Simulation summary

r2SCAN meta-GGA gives CuInHfSe$_{4}$ [Imma, no. 74] a mean electron effective mass of 0.30 m_e. r2SCAN meta-GGA gives Sc2NiS [Cmcm] a calculated band gap of 0.00 eV. r2SCAN meta-GGA predicts that Pd$_{4}$Cu$_{3}$In$_{2}$ [C2/m, no. 12] has a volume of 14.9 Å³/atom. r2SCAN meta-GGA predicts that MgAgInGa [R3m] has an interband ε2 (0.5 eV) of 26, an interband ε2 (0.75 eV) of 35, an interband ε2 (1 eV) of 33, an interband ε2 (1.25 eV) of 30, an interband ε2 (1.5 eV) of 31 and an interband ε2 (2 eV) of 32. r2SCAN+rVV10 predicts that CsK2TlI4 [P2/m] has an electrons per atom (filled shells, Tl 6p) of 0.9, an electrons per atom (filled shells, I 5p) of 5.6 and a band centre from the valence band top (filled shells, I 5p) of -0.85 eV. r2SCAN meta-GGA predicts that Ca$_{3}$Mg$_{9}$Zn$_{2}$ [Immm, no. 71] has a width of hyperbolic range of 0.00 eV and a mean interband ε2 from 800 to 2500 nm of 42. r2SCAN meta-GGA gives YSc$_{2}$Ag$_{2}$ [Cmcm, no. 63] a resistivity times mean free path along worst axis of 22.7 ×10⁻¹⁶ Ω m². r2SCAN meta-GGA gives TaSb$_{3}$O$_{8}$ [Pc, no. 7] an elastic constant (C46) of -0.2 GPa.